Calculated properties

Compound & Case & Functional & Remark & Calculated mean Pb s-like gap-state energy above the VB edge [eV] & Calculated bottom of the Pb s in-gap level, above E_VBM [eV] & Calculated upper edge of the Pb s impurity band in the gap, above the VBM [eV] & Fractional occupation of the Pb s level in the band gap [%] & Pb-projected weight of the Pb s-derived gap state [%] \\
\hline
InGaZnO₄ (space group R3m) doped with 3.1×10²¹ cm⁻³ Pb on 25% of the Zn sites & ordered uncharged dopants of point symmetry m, crystal with separate gallium and zinc layers, r2SCAN-optimized lattice of the undoped material, spin-orbit effects ignored & HSE06 on r2SCAN geometries & not checked against measurements; the host is distorted throughout the cell & 2.11 & 2.00 & 2.27 & 100 & 33 \\